Compound, Space group, Theory, ΔEf [eV/atom]
Ti4Pt4Pb3Si, Amm2, PET-OMAD-S (machine-learned potential), -0.62
Hf₄InC₂Se, "P-6m2, No. 187", PET-OMAD-S (machine-learned potential), -1.01
Nb₃Mn₂Pd, "P4/mmm, No. 123", BLYP, -0.17
RuPtCuAl₃, "Amm2, No. 38", r2SCAN, -0.57
NbMo, "Cmmm, No. 65", r2SCAN, -0.08
SrCa₃Sb₈, "Cm, No. 8", PET-OMat-S (machine-learned potential), -0.61
BaRaCaSeO₆, "F-43m, No. 216", PBEsol+D3(BJ), -2.36
CaPdRuSi2, I-4m2, PBEsol, -0.81